DFT-PBEsol gives a (110) slab of CSi2 (#74) (3.8 Å thick film) a surface energy of 1.43 J/m2.

DFT-PBEsol gives the point defect Al_Ti⁰ (site 3 of 3) in Ti4Nb3Al9 (#123) (32-site supercell) a mean outward shift of the defect site's first shell of neighbours of -0.007 Å and a largest shift of a host atom of 0.110 Å.

DFT-PBEsol gives the point defect V_Mg⁰ (site 2 of 2) in Mg3Zn2S5 (#139) (50-site supercell) a mean outward shift of the defect site's first shell of neighbours of 0.080 Å and a largest shift of a host atom of 0.278 Å.

PBE0 gives BaSrNBr (#160) a calculated widest gap near the Fermi level of 3.244 eV and a calculated gap between filled and empty levels of 3.244 eV.

DFT-PBE gives a neutral Cu-on-Al antisite in Cu2AlGaO4 (P-3m1) (32-atom cell, from the pure elements) a formation energy of 6.19 eV.

WC predicts that ZnAl6SiN8 (#6) has a calculated widest gap near the Fermi level of 3.510 eV and a calculated gap between filled and empty levels of 3.510 eV.

rev-vdW-DF2 gives a sheet of Sn2Pt2S4TeSe3 (remark: doubtful) an ionization energy of 5.40 eV.

DFT-PBE gives a (100) slab of In3Al2P5 (#119) (8.1 Å thick film) an ionization energy of 5.36 eV.

DFT-PBE predicts that the point defect Ti_Nb⁰ in TiTaNbC3 (#156) (24-atom host supercell, chemical potentials taken from the elemental phases) has a formation energy of -0.66 eV.

DFT-r2SCAN predicts that a two-dimensional crystal of Na2ReI3Br3 has an ionization energy of 6.57 eV.

PET-MAD-S 1.6 (machine-learned potential) gives Cu2InGaSe4 (#121) a shear modulus (Hill average) of 24.37 GPa, a Young's modulus (Hill average) of 64.59 GPa, an energy of mixing from CuInSe2 and CuGaSe2 in the P-4m2 structure of -3.149 meV/atom, a Poisson's ratio (Hill average) of 0.326, a longitudinal speed of sound in a polycrystal of 4.092 km/s and a transverse speed of sound in a polycrystal of 2.081 km/s.

revPBE gives Hg substituting for Ag in LiAgCl2 (I41/amd) (1 in 8) (remark: doubtful: it includes the strain energy of another functional's geometry) a substitution energy of 0.83 eV.

DFT-PBE gives a neutral Mg vacancy in MgZnO2 (Cm) (under -2% of biaxial strain in the (10-10) plane, 32-atom cell, from the pure elements) a formation energy of 8.20 eV.

DFT-PBE predicts that Al2CS (#156) has a lattice constant a of 3.458 Å, a lattice constant c of 6.093 Å, a density of 2.580 g/cm³, a mean distance to the nearest neighbour of 2.047 Å and a shortest distance between two atoms of 1.918 Å.

DFT-PBE gives a (0001) slab of Tl3Pb (#194) (11.2 Å thick film) (remark: doubtful: it includes the strain energy of another functional's geometry) a surface energy of 0.19 J/m2.

DFT-PBE gives a (11-20) slab of CaMn2P2 (#164) (3.7 Å thick film) (remark: doubtful: it includes the strain energy of another functional's geometry) a surface energy of 1.19 J/m2.